Calculated properties

[DD-r2SCAN] monoclinic HfO2, N–Ti defect pair (N_i–Ti_Hf), in its lowest form at each charge (remark: not checked against measurements): algebraically smallest eigenvalue of P_ij, the elastic dipole tensor, in the +1 charge state with E_F at the valence-band edge (positive if the crystal expands) = -8.7 eV, intermediate principal value of the elastic dipole tensor (positive = expansive) for charge state +1, Fermi level at the VBM = -1.4 eV, maximum eigenvalue of the elastic dipole tensor P_ij for q = +1 and E_F = E_VBM (positive = expansive) = 0.9 eV
[PBEsol] 4H-SiC (P6_3mc, #186), vacancy–N defect pair (V_C–N_C), in the lowest form on its migration path (remark: a rival form or path lies close; the pair may not be bound; the supercell may bias an open shell's anisotropy; not checked against measurements): algebraically smallest eigenvalue of P_ij, the elastic dipole tensor, in the +2 charge state with E_F at the valence-band edge (positive if the crystal expands) = -11.8 eV, intermediate principal value of the elastic dipole tensor (positive = expansive) for charge state +2, Fermi level at the VBM = -6.2 eV, maximum eigenvalue of the elastic dipole tensor P_ij for q = +2 and E_F = E_VBM (positive = expansive) = 3.1 eV